Sc4TeSe3 in Pm-3m / LDA / calculated band gap 0.00 eV
tetragonal V₃Au₂ in I4/mmm / r²SCAN / calculated band gap 0.00 eV
monoclinic HfTaS₂Se₂ in P2/m, freestanding sheet, 1-layer slab / rev-vdW-DF2 / calculated band gap 0.00 eV
trigonal Ba₂MgF₆ in P3̄m1, (101̄0) slab, 14.9 Å thick film / HSE12+SOC / calculated band gap 7.23 eV
CsRbNiCl5 in Imm2 / SOGGA / calculated band gap 0.48 eV
In3Ga2Te5 in I4/mmm / HSE06 / calculated band gap 0.00 eV
tetragonal NiCu₃ in I4/mmm, (1 0 0) slab, 5.3 Å thick film / r²SCAN+rVV10 / calculated band gap 0.00 eV [measured: bulk Cu0.75Ni0.25 (alloy, Fm-3m): band gap 0 eV (metallic, no gap)]
monoclinic Ba₂Cu₄Zn₅ in C2/m, (0 0 1) slab, 18.7 Å thick film / r²SCAN+SOC / calculated band gap 0.00 eV